DFT results

| Compound | Space group | Case | Theory | Remark | Result |
|---|---|---|---|---|---|
| SnSeS | C2/m | - | r2SCAN+rVV10 and r2SCAN | - | Fröhlich coupling constant α for holes 1.27; polaronic binding energy of a hole 39 meV; effective mass of the hole polaron 0.94 mₑ; average energy of the polar longitudinal-optic modes 31 meV |
| post-perovskite CaSnO₃ | - | - | r2SCAN | without LO-TO splitting | maximum zone-center phonon frequency (no LO-TO splitting) 694 cm^-1 |
| Ba3SrO4 | Cmmm | holes | HSE06 + SOC | - | maximum PF/τ at 300 K 15 ×10¹⁰ W/(m K² s); maximum PF/τ at 600 K 51 ×10¹⁰ W/(m K² s); maximum PF/τ at 900 K 86 ×10¹⁰ W/(m K² s) |
| LaCrSbO₆ | Cc | at 600 kelvin | r2SCAN+U | - | cubic anharmonic force as a percentage of the harmonic force at classical thermal displacements 21; Γ_4ph as a percentage of Γ_total for heat-carrying phonons 9; Wigner coherence term as a percentage of total κ_L 22 |
| La(CN₂)Br | P2₁/m | at 300 kelvin | r2SCAN | - | frequency ω at which the normalized cumulative κ_L reaches 50% 65 cm^-1; frequency ω at which the normalized cumulative κ_L reaches 90% 141 cm^-1 |
| Ho₂HgO₄ | C2/m | - | r2SCAN | - | average Ho vibrational frequency ω_av 140 cm^-1; average Hg vibrational frequency ω_av 104 cm^-1; average O vibrational frequency ω_av 412 cm^-1 |
| Zr₂RuPtSb₂ | I-42d | - | r2SCAN | without LO-TO splitting | maximum zone-center phonon frequency (no LO-TO splitting) 231 cm^-1 |
| X2-Lu₂SiO₅ | C2/c | at 300 kelvin | r2SCAN | - | cubic anharmonic force as a percentage of the harmonic force at classical thermal displacements 14; Γ_4ph as a percentage of Γ_total for heat-carrying phonons 8; Wigner coherence term as a percentage of total κ_L 11 |